DFT results

compound, space group, method, result, observed
CrRh, No. 221, DFT (PBEsol), energy relative to the Pmma structure 237.3 meV/atom; Poisson's ratio (Hill average) 0.379, -
wurtzite zinc polonide, -, r2SCAN meta-GGA, density 7.191 g/cm³; mean distance to the nearest neighbour 2.738 Å; lattice constant a 4.462 Å; lattice constant c 7.348 Å; shortest distance from Zn to another atom 2.738 Å, "ZnPo (sphalerite, F-43m): density = 7.2 g/cm³"
O₄TeTl₂, No. 139, HSE06 hybrid DFT, mean electron effective mass 0.72 m_e, -
STeZn₂, No. 122, HSE06 hybrid DFT, computed band gap 2.42 eV, ZnS0.5Te0.5 (alloy): band gap = 2.36 eV